crystal; theory; remark; result
amorphous AlNdO₃/GaN heterojunction; dielectric-dependent PBE0; "a learned potential made the glass; 4f levels left out"; computed Eg (insulator) 6.086 eV
Pm-3m SrTiO3(100) on P-3m1 ZrSe2(0001); r2SCAN+rVV10; -; shortest nearest-neighbor distance across the interface 3.09 Å
amorphous Y₀.₈Zr₀.₂O₁.₆/GaN heterojunction; r2SCAN with hybrid band edges; a learned potential made the glass; valence-band offset ΔEv (barrier for holes) 1.33 eV
hexagonal CdSe(112̄0)/4H SiC(112̄0) junction; r2SCAN+rVV10 with HSE06 band edges; -; "ΔEv (CdSe relative to SiC) -0.22 eV; ΔEc (CdSe relative to SiC) -1.90 eV"
hexagonal MoSe₂(0001)/tetragonal SnO₂(101) junction; r2SCAN+rVV10 with HSE06 band edges; -; "ΔEv (MoSe₂ relative to SnO₂) 2.73 eV; ΔEc (MoSe₂ relative to SnO₂) 1.28 eV"
cubic Gd₂O₃(110)/cubic SrTiO₃(110) junction; r2SCAN+rVV10 with HSE06 band edges; 4f levels left out; "ΔEv (Gd₂O₃ relative to SrTiO₃) 0.76 eV; ΔEc (Gd₂O₃ relative to SrTiO₃) 2.82 eV"
orthorhombic Bi₂TeO₆(110) with an antiperovskite Ti₃InN(111) overlayer; r2SCAN+rVV10; this method failed a lab check: work of separation; work of separation (WoS) 4.19 J m-2
Ni₂Ge–AlGaSb₂(001) interface; r2SCAN with HSE06 band edges; "this method failed a lab check: a barrier's change between two contacts on one III–V crystal; this method failed a lab check: a barrier's change between two nitrides or other such compounds on Si or Ge"; "barrier height ΦBn 0.46 eV; barrier height ΦBp 0.39 eV"
cubic Ir₃Ge₇(100) with a B2 HoMg(100) overlayer; r2SCAN+rVV10; -; "work of separation (WoS) 3.27 J m-2; shortest nearest-neighbor distance across the interface 2.60 Å; contact potential difference Φ(HoMg) − Φ(Ir₃Ge₇) -1.53 eV"
hexagonal AlN(0001)A with a SiC(111)B [F4̄3m] overlayer; r2SCAN+rVV10; -; "interfacial separation energy per unit area 7.05 J m-2; distance between the closest film and substrate atoms 1.91 Å; dipole-induced energy shift at the interface 0.57 eV"
Fm-3m KI(100) on Pca21 ZrO2(100); r2SCAN+rVV10; -; "work of separation (WoS) 0.40 J m-2; shortest nearest-neighbor distance across the interface 2.89 Å; dipole-induced potential shift at the interface -1.02 eV"
β-Zr₂N₂S(0001) with a monoclinic NbSb₂(101̄) overlayer; r2SCAN+rVV10; -; "shortest nearest-neighbor distance across the interface 2.19 Å; dipole-induced potential shift at the interface 0.42 eV"